First-principles data

Calculations on LiAcIr<sub>2</sub>Ga<sub>2</sub> (space group P-3m1) with DFT-r2SCAN yield an EFG tensor eigenvalue V<sub>zz</sub> for Li of 0.02 ×10²¹ V/m², an EFG tensor eigenvalue V<sub>zz</sub> for Ac of -26.8 ×10²¹ V/m², an EFG asymmetry (Ac) of 0.00, an EFG tensor eigenvalue V<sub>zz</sub> for Ga of 5.93 ×10²¹ V/m², an EFG asymmetry (Ga) of 0.00 and a Ga quadrupolar coupling magnitude of 24.5 MHz.
With r2SCAN+rVV10, we obtain for NaNbCl<sub>6</sub> (space group P2<sub>1</sub>/c) a single-crystal elastic constant C11 of 23.0 GPa, a single-crystal elastic constant C12 of 9.0 GPa, a single-crystal elastic constant C13 of 9.8 GPa, a single-crystal elastic constant C22 of 27.3 GPa, a single-crystal elastic constant C23 of 10.4 GPa and a single-crystal elastic constant C33 of 22.8 GPa.
With DFT-r2SCAN, we obtain for Ca3Ni3Zn8 (space group Immm) an imaginary dielectric function ε<sub>2</sub> (interband only) at 0.5 eV of 107, an imaginary dielectric function ε<sub>2</sub> (interband only) at 0.75 eV of 50, an imaginary dielectric function ε<sub>2</sub> (interband only) at 1 eV of 34, an imaginary dielectric function ε<sub>2</sub> (interband only) at 1.25 eV of 28, an imaginary dielectric function ε<sub>2</sub> (interband only) at 1.5 eV of 22 and an imaginary dielectric function ε<sub>2</sub> (interband only) at 2 eV of 17.
With DFT-r2SCAN, we obtain for LaRh<sub>4</sub>Ir<sub>2</sub> (space group I4/mmm) a shear modulus G of 78.0 GPa, an elastic modulus of 209 GPa, a ν of 0.34, a ρ of 13.6 g/cm3, an inverse volume compressibility of 222 GPa and an A<sub>U</sub> of 0.72.